DFT results

## half-Heusler IrMnSb, +2.4% strain along the [001] axis, no transverse cell relaxation
TPSS results
density of electronic states g(E) within roughly 0.2 eV on either side of the Fermi level: 0.535 states/eV per atom
mean Fermi velocity ⟨v$_F$⟩: 4.149 10⁵ m/s
DOS spin polarization near E$_F$: 33.51 %
highest spin magnetic moment among all atomic sites: 3.341 Bohr magnetons

## InNaO (P4/mmm, No. 123), -0.5% equibiaxial strain in (001)
DFT-PBE results
density of electronic states g(E) within roughly 0.2 eV on either side of the Fermi level: 0.216 states/eV per atom
strain-induced change in total energy: 0.231 meV/atom
mean in-plane stress (negative in compression): -0.407 GPa